The (001) surface of NpSb (Fm-3m) (18.4 Å film) was studied in SevenNet-0 (machine-learned potential), where its surface energy σ equals 0.6 J m-2.
The (11-20) surface of Sc6TaO12 (R-3) (9.2 Å film) was studied in HSE06 (remark: doubtful: it includes the strain energy of another functional's geometry), where its surface energy σ equals 0.8 J m-2.
the (100) K2HOBr surface (P21/m) (6.3 Å slab) was studied in SG4, where its surface energy σ equals 0.2 J m-2.
Within r2SCAN, the (001) WRh2 surface (I41/amd) (22.9 Å slab) is found to have a surface energy σ of 3.3 J m-2.
Within PBEsol, the (001) surface of LaFeSi2 (Cmcm) (8.0 Å film) is found to have a surface energy σ of 1.7 J m-2.
Within PBEsol, the (11-20) ordered InP0.75As0.25 surface (R3m) (4.2 Å slab) is found to have a surface energy σ of 0.5 J m-2.
Within mBEEF, the (001) TiIrGe surface (Pnma) (7.3 Å slab) (remark: doubtful: it includes the strain energy of another functional's geometry) is found to have a surface energy σ of 2.3 J m-2.
the (100) Zn2AlNO2 surface (Cmc21) (4.7 Å slab) was studied in MACE-MPA-0 (machine-learned potential), where its surface energy σ equals 0.9 J m-2.
the (100) NpPd2Ge2 surface (I4/mmm) (4.1 Å slab) was studied in HSE06 (remark: doubtful: it includes the strain energy of another functional's geometry), where its surface energy σ equals 1.2 J m-2.
the (111) Ni6In2C surface (Fm-3m) (17.3 Å slab) was studied in r2SCAN, where its surface energy σ equals 1.4 J m-2.
the (10-10) RbTlI2 surface (R-3m) (4.3 Å slab) was studied in N12-SX (remark: doubtful: it includes the strain energy of another functional's geometry), where its surface energy σ equals 0.2 J m-2.
the (100) Nb4Ru surface (C2/m) (12.9 Å slab) was studied in HSE06 (remark: doubtful: it includes the strain energy of another functional's geometry), where its surface energy σ equals 3.1 J m-2.
The (11-20) surface of NaGeP (P63mc) (5.4 Å film) was studied in HSE06, where its surface energy σ equals 0.5 J m-2.
Within r2SCAN, the (010) surface of CsZnAs (C2/m) (10.4 Å film) is found to have a surface energy σ of 0.5 J m-2.
Within PBEsol, the (100) Hf2Ti4In3 surface (C2/m) (20.7 Å slab) is found to have a surface energy σ of 1.8 J m-2.
Within PET-OMat-S (machine-learned potential), the (110) orthorhombic palladium monosilicide surface (7.3 Å slab) is found to have a surface energy σ of 1.2 J m-2.
the (11-20) Ge5Si4C surface (R3m) (3.8 Å slab) was studied in PET-OMat-S (machine-learned potential), where its surface energy σ equals 0.6 J m-2.
Within PBEsol, the (100) nickel(II) selenite surface (Pnma) (5.8 Å slab) (remark: not the ground state) is found to have a surface energy σ of 0.5 J m-2.
Within r2SCAN+rVV10, the (100) SrCuCrAs2 surface (I-4m2) (4.0 Å slab) (remark: doubtful: it includes the strain energy of another functional's geometry) is found to have a surface energy σ of 0.9 J m-2.
the (11-20) SrAgCu surface (P-6m2) (8.9 Å slab) was studied in LDA (remark: doubtful: it includes the strain energy of another functional's geometry), where its surface energy σ equals 1.1 J m-2.
Within PET-OMat-S (machine-learned potential), the (100) PdAuAg4 surface (C2/m) (4.3 Å slab) is found to have a surface energy σ of 0.9 J m-2.
the (001) RuRh2 surface (I4/mmm) (5.7 Å slab) was studied in PET-OMAD-S (machine-learned potential), where its surface energy σ equals 2.4 J m-2.
the (10-10) Cu2Al surface (P-3m1) (10.7 Å slab) was studied in PET-MAD-S 1.6 (machine-learned potential) (remark: doubtful: the cell's symmetry or starting geometry may have kept it from a lower structure), where its surface energy σ equals 1.8 J m-2.
the (100) TiCoGeSi surface (Pmn21) (3.8 Å slab) was studied in SevenNet-0 (machine-learned potential), where its surface energy σ equals 1.0 J m-2.
the (10-10) ZrNiAl-type LaPdSn surface (19.7 Å slab) was studied in rev-vdW-DF2 (remark: doubtful: it includes the strain energy of another functional's geometry), where its surface energy σ equals 1.2 J m-2.
the (101) Nb5VW4 surface (P4/mmm) (9.4 Å slab) was studied in HSE12 (remark: doubtful: it includes the strain energy of another functional's geometry), where its surface energy σ equals 3.4 J m-2.
The (001) surface of Hf4NbN5 (I4/m) (6.7 Å film) was studied in HSE06 (remark: doubtful: it includes the strain energy of another functional's geometry), where its surface energy σ equals 1.6 J m-2.
the (11-20) SrNiAl2 surface (R-3m) (6.3 Å slab) was studied in HSE06 (remark: doubtful: it includes the strain energy of another functional's geometry), where its surface energy σ equals 1.1 J m-2.
Within PET-MAD-S 1.6+D3(BJ) (machine-learned potential), the (100) BeCd2SeTe2 surface (Imm2) (8.4 Å slab) is found to have a surface energy σ of 0.3 J m-2.
Within r2SCAN, the (10-10) surface of Fe2Rh3Cu (P-3m1) (7.2 Å film) (remark: doubtful) is found to have a surface energy σ of 2.4 J m-2.
Within MACE-MPA-0 (machine-learned potential), the (010) Y2ScN3 surface (Immm) (9.5 Å slab) is found to have a surface energy σ of 1.1 J m-2.
the (110) MgZr2Pt surface (P4mm) (11.7 Å slab) was studied in PET-OMAD-S (machine-learned potential), where its surface energy σ equals 1.5 J m-2.